r2SCAN+rVV10 predicts that a surface Si atom (bonded to 3 N, and to Cl of the adsorbate; 0.2 Å below the adsorbate-free surface's top heavy atom) beside the adsorbed product of the step HfCl4 → HfCl3* + Cl* on beta-Si3N4 (0001) (clean surface) (0.67 nm⁻² coverage) (remark: the surface is metastable, as it has a lower form; the product may have lower forms) has a shortest Si–N bond length of 1.63 Å, a largest bonded Si–N distance of 1.79 Å and a Si–Cl(ads) bond length of 2.06 Å.
r2SCAN+rVV10 gives a Si atom (in C8H20N2Si; bonded to 2 N, and to 2 Ru of the surface) of reacted SiH2(NHtBu)2 (split into C8H21N2Si (on Ru) and H (on Ru)) on clean Ru(0001) surface (0.63 nm⁻² coverage) (remark: other products may be lower) a shortest Si–N bond length of 1.73 Å, a largest bonded Si–N distance of 1.82 Å, a minimum Si–Ru bond distance to the substrate of 2.35 Å, a longest Si–Ru(surf) bond length of 2.39 Å and a vertical distance above the highest heavy atom of the adsorbate-free surface of 1.9 Å.